Simulation summary

r2SCAN run on amorphous InGaZnO4 cooled from the melt at 270 K/ps, O atom (bonded to 2 Ga and 2 Zn; 3.95 Å from the defect) at an O vacancy (charge 0; the missing O was bonded to 2 In, 1 Ga and 1 Zn; nearest metals Zn at 1.8 Å, In at 1.9 Å, In at 2.7 Å, Ga at 3.3 Å and Ga at 3.5 Å) (remark: such values missed their lab check; a learned potential made the glass; includes a lasting rearrangement of the glass; the sign means little, as η is near 1) finished: electric quadrupole coupling constant C_Q of the O-17 nucleus = 2.81 MHz, EFG asymmetry parameter η = 0.91
LAK on r²SCAN geometries run on amorphous In-Ga oxide (In:Ga = 1:2), O atom (bonded to 2 In and 1 Ga; to 3 In and 1 Ga without the defect; 3.11 Å from the defect) at interstitial H (charge -1; as a hydroxyl; nearest metals In at 2.6 Å, In at 2.8 Å, Ga at 2.9 Å, Ga at 3.0 Å and Ga at 3.4 Å) (remark: such values missed their lab check; a learned potential made the glass; metals trap two of the electrons, and in HSE06 such forms are almost never as stable as charge +1; the sign means little, as η is near 1) finished: electric quadrupole coupling constant C_Q of the O-17 nucleus = -3.48 MHz
r²SCAN with semicore states run on non-crystalline In–Ga–Zn oxide with [In]:[Ga]:[Zn] = 2:2:1, O atom (bonded to 1 In and 2 Ga at 1.84 to 2.22 Å), quenched structure 8, no defects (remark: such values missed their lab check; a learned potential made the glass) finished: electric quadrupole coupling constant C_Q of the O-17 nucleus = 5.50 MHz
r2SCAN run on non-crystalline In–Ga–Zn oxide with [In]:[Ga]:[Zn] = 1:2:1, O atom (bonded to 1 In and 2 Ga; 2.98 Å from the defect) at an O vacancy (charge +2; the missing O was bonded to 1 In and 2 Ga; nearest metals Ga at 2.1 Å, In at 2.4 Å, Ga at 2.5 Å, Ga at 3.2 Å and Ga at 3.4 Å) (remark: such values missed their lab check; a learned potential made the glass) finished: electric quadrupole coupling constant C_Q of the O-17 nucleus = 5.75 MHz, EFG asymmetry parameter η = 0.83
LAK on r²SCAN geometries run on amorphous InZnO_x (In/Zn = 2/1), O atom (bonded to 3 In and 1 Zn; 2.50 Å from the defect) at interstitial H (charge -1; as H on metal; nearest metals In at 1.8 Å, In at 1.9 Å, Zn at 2.9 Å, In at 3.0 Å and Zn at 3.4 Å) (remark: such values missed their lab check; a learned potential made the glass; usually not the lowest form at this charge; the sign means little, as η is near 1) finished: electric quadrupole coupling constant C_Q of the O-17 nucleus = -2.81 MHz
r²SCAN with semicore states run on non-crystalline In–Ga–Zn oxide with [In]:[Ga]:[Zn] = 5:1:3, O atom (bonded to 3 In and 1 Zn at 2.00 to 2.18 Å), quenched structure 2, no defects (remark: such values missed their lab check; a learned potential made the glass) finished: electric quadrupole coupling constant C_Q of the O-17 nucleus = 2.19 MHz
LAK on r²SCAN geometries run on amorphous InZnO_x (In/Zn = 5/1), O atom (bonded to 3 In and 1 Zn; 3.83 Å from the defect) at an O vacancy holding two H (charge +2; as one H on metal and a hydroxyl; the missing O was bonded to 4 In and 1 Zn; nearest metals Zn at 2.0 Å, In at 2.3 Å, In at 2.6 Å, In at 2.7 Å and In at 2.8 Å) (remark: such values missed their lab check; a learned potential made the glass) finished: electric quadrupole coupling constant C_Q of the O-17 nucleus = 1.48 MHz
HSE06 on r²SCAN geometries run on non-crystalline In–Ga–Zn oxide with [In]:[Ga]:[Zn] = 2:1:2, O atom (bonded to 2 Ga and 2 Zn; 2.99 Å from the defect) at interstitial H (charge +1; as a hydroxyl; nearest metals Ga at 2.3 Å, Ga at 2.3 Å, Zn at 2.7 Å, In at 2.8 Å and Zn at 3.0 Å) (remark: such values missed their lab check; a learned potential made the glass) finished: electric quadrupole coupling constant C_Q of the O-17 nucleus = 4.47 MHz
LAK on r²SCAN geometries run on non-crystalline In–Ga–Zn oxide with [In]:[Ga]:[Zn] = 1:3:6, O atom (bonded to 2 Ga and 1 Zn; 2.79 Å from the defect) at an O vacancy holding two H (charge 0; as two H on metals; the missing O was bonded to 1 Ga and 3 Zn; nearest metals Zn at 2.0 Å, Zn at 2.1 Å, Ga at 2.6 Å, Zn at 2.8 Å and Zn at 3.3 Å) (remark: such values missed their lab check; a learned potential made the glass) finished: electric quadrupole coupling constant C_Q of the O-17 nucleus = 4.91 MHz
r2SCAN run on amorphous In2O3 (a-In2O3), O atom (bonded to 4 In; 3.25 Å from the defect) at an O vacancy (charge 0; the missing O was bonded to 3 In; nearest metals In at 1.9 Å, In at 2.4 Å, In at 3.1 Å, In at 3.7 Å and In at 3.8 Å) (remark: such values missed their lab check; a learned potential made the glass; the structure isn't a minimum in HSE06; it may ionize in a larger cell; includes a lasting rearrangement of the glass) finished: electric quadrupole coupling constant C_Q of the O-17 nucleus = -3.18 MHz, EFG asymmetry parameter η = 0.79
r2SCAN run on non-crystalline In–Ga–Zn oxide with [In]:[Ga]:[Zn] = 1:1:2, O atom (bonded to 2 In and 1 Zn; 3.82 Å from the defect) at interstitial H (charge +1; as a hydroxyl; nearest metals Zn at 2.3 Å, In at 2.5 Å, Zn at 2.6 Å, In at 2.7 Å and Zn at 3.2 Å) (remark: such values missed their lab check; a learned potential made the glass) finished: electric quadrupole coupling constant C_Q of the O-17 nucleus = 5.89 MHz, EFG asymmetry parameter η = 0.08
LAK on r²SCAN geometries run on amorphous In-Ga-Zn oxide (In:Ga:Zn = 1:3:2), O atom (bonded to 2 In, 1 Ga and 1 Zn; 3.80 Å from the defect) at an O vacancy (charge 0; the missing O was bonded to 1 In, 1 Ga and 1 Zn; nearest metals Zn at 1.5 Å, Ga at 1.6 Å, In at 2.5 Å, Ga at 3.1 Å and Ga at 3.1 Å) (remark: such values missed their lab check; a learned potential made the glass; the sign means little, as η is near 1) finished: electric quadrupole coupling constant C_Q of the O-17 nucleus = -2.75 MHz
r2SCAN run on non-crystalline In–Ga–Zn oxide with [In]:[Ga]:[Zn] = 2:1:3, O atom (bonded to 1 In, 1 Ga and 2 Zn; to 1 Ga and 2 Zn without the defect; 3.41 Å from the defect) at interstitial H (charge +1; as a hydroxyl; nearest metals Zn at 2.3 Å, Zn at 2.4 Å, Ga at 2.5 Å, In at 2.9 Å and In at 2.9 Å) (remark: such values missed their lab check; a learned potential made the glass) finished: electric quadrupole coupling constant C_Q of the O-17 nucleus = -2.68 MHz, EFG asymmetry parameter η = 0.04
r²SCAN with semicore states run on non-crystalline In–Ga–Zn oxide with [In]:[Ga]:[Zn] = 1:1:4, O atom (bonded to 1 In and 3 Zn at 1.96 to 2.41 Å), quenched structure 3, no defects (remark: such values missed their lab check; a learned potential made the glass) finished: electric quadrupole coupling constant C_Q of the O-17 nucleus = -2.70 MHz
HSE06 on r²SCAN geometries run on amorphous In-Ga-Zn oxide (In:Ga:Zn = 2:1:1), O atom (bonded to 1 In, 1 Ga and 2 Zn; 3.00 Å from the defect) at an O vacancy (charge 0; the missing O was bonded to 1 In, 1 Ga and 1 Zn; nearest metals Zn at 1.5 Å, Ga at 1.7 Å, In at 2.1 Å, Ga at 2.9 Å and Zn at 3.5 Å) (remark: such values missed their lab check; a learned potential made the glass) finished: electric quadrupole coupling constant C_Q of the O-17 nucleus = 2.63 MHz
HSE06 on r²SCAN geometries run on amorphous InGaO_x (In/Ga = 1/5), O atom (bonded to 1 In and 2 Ga; 3.16 Å from the defect) at interstitial H (charge -1; as a hydroxyl; nearest metals Ga at 2.4 Å, Ga at 2.4 Å, In at 2.5 Å, In at 2.6 Å and Ga at 3.0 Å) (remark: such values missed their lab check; a learned potential made the glass; metals trap two of the electrons, and in HSE06 such forms are almost never as stable as charge +1) finished: electric quadrupole coupling constant C_Q of the O-17 nucleus = 3.13 MHz
LAK on r²SCAN geometries run on amorphous Ga2O3 (a-Ga2O3), O atom (bonded to 4 Ga; 3.14 Å from the defect) at interstitial H (charge -1; as a hydroxyl; nearest metals Ga at 2.6 Å, Ga at 2.6 Å, Ga at 2.8 Å, Ga at 2.8 Å and Ga at 2.9 Å) (remark: such values missed their lab check; a learned potential made the glass; metals trap two of the electrons, and in HSE06 such forms are almost never as stable as charge +1) finished: electric quadrupole coupling constant C_Q of the O-17 nucleus = 2.63 MHz
r²SCAN with semicore states run on amorphous InGaO_x (In/Ga = 1/1), O atom (bonded to 2 In and 1 Ga at 1.93 to 2.21 Å), quenched structure 4, no defects (remark: such values missed their lab check; a learned potential made the glass) finished: electric quadrupole coupling constant C_Q of the O-17 nucleus = 6.15 MHz
HSE06 on r²SCAN geometries run on non-crystalline In–Ga–Zn oxide with [In]:[Ga]:[Zn] = 10:1:1, O atom (bonded to 4 In; to 3 In without the defect; 3.88 Å from the defect) at an O vacancy (charge +2; the missing O was bonded to 4 In; nearest metals In at 2.3 Å, In at 2.4 Å, In at 2.4 Å, In at 2.8 Å and In at 3.4 Å) (remark: such values missed their lab check; a learned potential made the glass) finished: electric quadrupole coupling constant C_Q of the O-17 nucleus = 3.37 MHz
LAK on r²SCAN geometries run on amorphous In-Ga-Zn oxide (In:Ga:Zn = 5:1:6), O atom (bonded to 3 In and 1 Zn; 2.86 Å from the defect) at an O vacancy holding one H (charge -1; as H on metal; the missing O was bonded to 1 In and 3 Zn; nearest metals Zn at 1.6 Å, Zn at 1.8 Å, In at 2.0 Å, Zn at 2.2 Å and Zn at 3.1 Å) (remark: such values missed their lab check; a learned potential made the glass; it may ionize in a larger cell; metals trap two of the electrons, and in HSE06 such forms are almost never as stable as charge +1; the sign means little, as η is near 1) finished: electric quadrupole coupling constant C_Q of the O-17 nucleus = -1.16 MHz
LAK on r²SCAN geometries run on non-crystalline In–Ga–Zn oxide with [In]:[Ga]:[Zn] = 4:2:3, O atom (bonded to 1 In, 1 Ga and 1 Zn; 2.62 Å from the defect) at an O vacancy (charge +2; the missing O was bonded to 3 In; nearest metals In at 2.3 Å, In at 2.4 Å, In at 2.7 Å, Ga at 3.0 Å and Zn at 3.1 Å) (remark: such values missed their lab check; a learned potential made the glass; includes a lasting rearrangement of the glass) finished: electric quadrupole coupling constant C_Q of the O-17 nucleus = 5.36 MHz
r2SCAN run on non-crystalline In–Ga–Zn oxide with [In]:[Ga]:[Zn] = 3:1:2, O atom (bonded to 2 In and 1 Ga; 3.38 Å from the defect) at interstitial H (charge -1; as a hydroxyl; nearest metals Zn at 2.5 Å, Ga at 2.9 Å, In at 2.9 Å, Ga at 2.9 Å and In at 3.0 Å) (remark: such values missed their lab check; a learned potential made the glass; it may ionize in a larger cell; metals trap two of the electrons, and in HSE06 such forms are almost never as stable as charge +1) finished: electric quadrupole coupling constant C_Q of the O-17 nucleus = 5.76 MHz, EFG asymmetry parameter η = 0.46
HSE06 on r²SCAN geometries run on amorphous In-Ga-Zn oxide (In:Ga:Zn = 3:1:1), O atom (bonded to 2 In, 1 Ga and 1 Zn; 3.55 Å from the defect) at an O vacancy (charge +2; the missing O was bonded to 2 In, 1 Ga and 1 Zn; nearest metals Zn at 2.1 Å, In at 2.4 Å, Ga at 2.5 Å, In at 2.7 Å and Zn at 3.3 Å) (remark: such values missed their lab check; a learned potential made the glass; includes a lasting rearrangement of the glass) finished: electric quadrupole coupling constant C_Q of the O-17 nucleus = -1.84 MHz
r²SCAN with semicore states run on amorphous InGaO_x (In/Ga = 3/1), O atom (bonded to 1 In and 2 Ga at 1.84 to 2.08 Å), quenched structure 2, no defects (remark: such values missed their lab check; a learned potential made the glass) finished: electric quadrupole coupling constant C_Q of the O-17 nucleus = 5.63 MHz
r²SCAN with semicore states run on non-crystalline In–Ga–Zn oxide with [In]:[Ga]:[Zn] = 3:2:1, O atom (bonded to 3 In and 1 Ga at 1.90 to 2.38 Å), quenched structure 2, no defects (remark: such values missed their lab check; a learned potential made the glass) finished: electric quadrupole coupling constant C_Q of the O-17 nucleus = -3.23 MHz
LAK on r²SCAN geometries run on amorphous InZnO_x (In/Zn = 1/3), O atom (neighbours Zn at 1.95 Å (which has 4 O), Zn at 2.07 Å (4 O), Zn at 2.08 Å (4 O), In at 2.11 Å (5 O); 2.44 Å from the defect) at an O vacancy (charge 0; the missing O was bonded to 3 In and 1 Zn; nearest metals In at 2.0 Å, In at 2.0 Å, In at 2.7 Å, Zn at 2.7 Å and Zn at 2.9 Å) (remark: such values missed their lab check; a learned potential made the glass; it may ionize in a larger cell) finished: electric quadrupole coupling constant C_Q of the O-17 nucleus = 2.01 MHz, EFG asymmetry parameter η = 0.13